- Co3Ga2Al2 (R-3m), (0001) surface, 6.4 Å film: PBEsol surface formation energy 1.58 J/m^2
- Pb2Sn2S3Te (P-1), (100) surface, 13.8 Å film: HSE06 (remark: doubtful: it includes the strain energy of another functional's geometry) surface formation energy 0.18 J/m^2
- Fe1 I1 O6 Sr1 (11-20) surface (#149), 5.2 Å slab: r2SCAN+rVV10 (remark: not the ground state; doubtful: it includes the strain energy of another functional's geometry) surface formation energy 0.95 J/m^2
- AlN (aluminium nitride) (#136), (110) surface plane, 16.8 Å slab: LDA (remark: doubtful: it includes the strain energy of another functional's geometry) surface formation energy 2.62 J/m^2
- FeB (iron monoboride) (#63), (100) surface plane, 8.5 Å slab: MS-B86bl (remark: doubtful: it includes the strain energy of another functional's geometry) surface formation energy 3.16 J/m^2
- BaS2 (barium disulfide) (#15), (010) surface plane, 9.4 Å slab: PBEsol surface formation energy 0.59 J/m^2
- ZrPtGa2 (Pnma), (001) surface, 9.8 Å film: HSE06 (remark: doubtful: it includes the strain energy of another functional's geometry) surface formation energy 1.99 J/m^2
- Ba1 Bi1 Cd1 P1 Sr1 (010) surface (#36), 17.0 Å slab: HSE06 surface formation energy 0.79 J/m^2
- IrF4 (Fdd2), (100) surface, 14.0 Å film: r2SCAN surface formation energy 0.67 J/m^2
- Au8Ag (I4/mmm), (110) surface, 18.3 Å film: MS0 (remark: doubtful: it includes the strain energy of another functional's geometry) surface formation energy 1.06 J/m^2
- Al2 Cu1 Ir1 (110) surface (#67), 8.6 Å slab: SevenNet-l3i5 (machine-learned potential) surface formation energy 1.26 J/m^2
- Hg1 La1 Pd1 (10-10) surface (#189), 6.7 Å slab: rev-vdW-DF2 (remark: doubtful: it includes the strain energy of another functional's geometry) surface formation energy 1.23 J/m^2
- alpha″-Fe8N (101) surface, 16.5 Å slab: MACE-MPA-0 (machine-learned potential) surface formation energy 2.43 J/m^2
- Mg3 Rh2 Zn4 (100) surface (#12), 16.6 Å slab: r2SCAN+SOC (remark: doubtful: it includes the strain energy of another functional's geometry) surface formation energy 1.49 J/m^2
- Ag2 Ba1 (11-20) surface (#191), 7.2 Å slab: PET-MAD-S 1.6 (machine-learned potential) surface formation energy 0.65 J/m^2
- Cd2 Hg1 Mg2 S5 (010) surface (#8), 6.1 Å slab: PBEsol surface formation energy 0.50 J/m^2